First-principles data

DFT (PBEsol) gives CuZn7 in R-3m, #166 a calculated VBM–CBM gap of 0.00 eV.
HSE06 hybrid DFT gives ordered FrNa0.5Li0.5Se in P-4m2, #115 (uniaxial [100] strain of +3%, laterally clamped) a mean distance to the closest neighbouring atom of 3.131 angstrom, a shortest bond length from Na to its first coordination sphere of 2.851 angstrom and a longest Na bond length in the first coordination shell of 2.901 angstrom.